Calculated properties

formula & space group & case & theory & remark & result & experimental value \\
\hline
Hf2Zr2NbS10 & P-3m1 & neutral Nb interstitial, 45-atom cell, from the pure elements & HSE06+D3(BJ) & doubtful: it includes the strain energy of another functional's geometry & energy of formation 0.43 eV & - \\
MgPt$_{2}$Pd$_{8}$ & P-1 & neutral $\mathrm{Pd_{Pt}}$ center, 33-atom cell & DFT-PBEsol & - & N(E) within ~0.4 eV of E$_{F}$ 1.293 states/eV per atom & - \\
Ta4Nb3 & P6/mmm & - & DFT-r2SCAN & - & N(E) within ~0.4 eV of E$_{F}$ 0.910 states/eV per atom & - \\
YCuBC & P4/nmm & $\mathrm{Ni_{Cu}}$ center, 1 in 8 & DFT-PBEsol & - & N(E) within ~0.4 eV of E$_{F}$ 0.305 states/eV per atom & - \\
Ti$_{3}$MoRu$_{2}$ & P4/mmm & - & DFT-HSE06 & - & calculated VBM–CBM gap 0.00 eV & - \\
Zr$_{2}$CrIr$_{2}$CuAl$_{2}$ & P-4m2 & neutral $\mathrm{V_{Ir}}$ center (site 2 of 2), 32-atom cell & DFT-PBEsol & - & N(E) within ~0.4 eV of E$_{F}$ 0.537 states/eV per atom; spin polarisation of the electronic states near the Fermi level -27.18 %; net μ$_{spin}$ per cell 6.63 μ_B; largest local magnetic moment (spin contribution) 2.662 μ_B & - \\
La$_{2}$AlSi & Pmc2$_{1}$ & neutral $\mathrm{V_{La}}$ center (15-fold site), 32-atom cell, from the pure elements & r2SCAN+SOC & doubtful: it includes the strain energy of another functional's geometry & energy of formation 2.95 eV & - \\
Mg2Ni3O8 & C2/m & N substituting for O (next to 1 Mg and 2 Ni), 1 in 16 & SCAN+rVV10 & doubtful: it includes the strain energy of another functional's geometry & substitution energy 3.45 eV & - \\
Cu2SnTe3 & Imm2 & - & DFT-r2SCAN & - & E$_{f}$ -0.17 eV/atom & Cu2SnTe3 (phase not stated): formation enthalpy -118.7 kJ/mol (298 K, EMF) \\
AuCoS$_{2}$ & P6$_{3}$/mmc & $\mathrm{Rh_{Co}}$ center, 1 in 8 & PET-OMat-S+D3(BJ) (machine-learned potential) & - & substitution energy 0.12 eV & - \\
Nb$_{2}$TiSe$_{6}$ & - & ultrathin sheet & HSE12+SOC & - & workfunction 5.14 eV & - \\
Mo2Re2S5Te3 & Pm & As substituting for S (site 4 of 5), 1 in 10 & r2SCAN+rVV10 & - & substitution energy 0.64 eV & - \\